Simulation summary

We ran PBEsol on PbPdZr in F-43m (cell parameters taken from TiPdPb) and found that its ν (Hill average) is 0.337, its longitudinal sound speed in the polycrystalline material is 4.823 km/s, its transverse elastic wave velocity in the polycrystal is 2.389 km/s and its Debye temperature from elastic wave velocities is 293.4 K. We ran PBEsol on Pd6Zn2B in Fm-3m and found that its ν (Hill average) is 0.368, its longitudinal sound speed in the polycrystalline material is 4.899 km/s, its transverse elastic wave velocity in the polycrystal is 2.238 km/s and its Debye temperature from elastic wave velocities is 313.3 K.